{"formula": "TaI2⁺ formation from gas-phase TaOI2 (e⁻ + TaOI2 → TaI2⁺ + O + 2e⁻)", "xc": "CCSD(T)//ωB97X-D3(BJ)", "remark": "not checked against measurements", "thermochemical threshold energy at 0 K [eV]": 15.57}
{"formula": "gas-phase dissociative electron attachment e⁻ + SeCl(OiPr) → SeCl + OiPr⁻", "xc": "CCSD(T)//ωB97X-D3(BJ)", "remark": "not checked against measurements", "thermochemical threshold energy at 0 K [eV]": 0.68}
{"formula": "gas-phase dissociative ionization e⁻ + GeMe2(NH2) → GeMe2 + NH2⁺ + 2 e⁻", "xc": "ωB97M-V//ωB97X-D3(BJ)", "remark": "not checked against measurements; a structure keeps a stray imaginary mode", "thermochemical threshold energy at 0 K [eV]": 13.58}
{"formula": "dipolar dissociation (DD) channel e⁻ + Hf(SH)3 → [SH]⁻ + [Hf(SH)2]⁺ + e⁻ (gas phase)", "xc": "B2GP-PLYP-D3(BJ)//ωB97X-D3(BJ)", "remark": "not checked against measurements", "thermochemical threshold energy at 0 K [eV]": 8.76}
{"formula": "electron-impact dissociative attachment of MoOClBr gas forming MoOCl and Br⁻", "xc": "ωB97M-V//ωB97X-D3(BJ)", "remark": "not checked against measurements", "thermochemical threshold energy at 0 K [eV]": 0.48}
{"formula": "dissociative electron ionisation of an isolated RuFCl2 molecule giving neutral RuCl2, F⁺ and 2 outgoing electrons", "xc": "CCSD(T)//ωB97X-D3(BJ)", "remark": "not checked against measurements", "thermochemical threshold energy at 0 K [eV]": 20.59}
{"formula": "electron-attachment-induced fragmentation of vapor-phase SiF3(OAc) into SiF2(OAc)⁻ and neutral F", "xc": "ωB97M-V//ωB97X-D3(BJ)", "remark": "not checked against measurements", "thermochemical threshold energy at 0 K [eV]": 4.37}
{"formula": "the gas-phase dissociative electron attachment e⁻ + RhF(OH) → RhF + OH⁻", "xc": "B2GP-PLYP-D3(BJ)//ωB97X-D3(BJ)", "remark": "not checked against measurements", "thermochemical threshold energy at 0 K [eV]": 1.66}
{"formula": "fragmentation of an isolated SiH2(OSiH3) molecule into SiH2⁻ and SiH3O upon electron attachment", "xc": "ωB97M-V//ωB97X-D3(BJ)", "remark": "not checked against measurements", "thermochemical threshold energy at 0 K [eV]": 3.34}
{"formula": "electron-impact dissociative attachment of GeHF gas forming GeF and H⁻", "xc": "PBE0-D3(BJ)//ωB97X-D3(BJ)", "remark": "not checked against measurements", "thermochemical threshold energy at 0 K [eV]": 2.13}
{"formula": "the gas-phase dissociative ionization e⁻ + Ir(C5Me5)(C2H4)2 → Ir(C5Me5)(C2H4) + C2H4⁺ + 2 e⁻", "xc": "r2SCAN-D4//ωB97X-D3(BJ)", "remark": "not checked against measurements", "thermochemical threshold energy at 0 K [eV]": 12.26}
{"formula": "gas-phase dissociative electron attachment e⁻ + GeH2(tBu) → GeH2 + tBu⁻", "xc": "r2SCAN-D4//ωB97X-D3(BJ)", "remark": "not checked against measurements", "thermochemical threshold energy at 0 K [eV]": 2.00}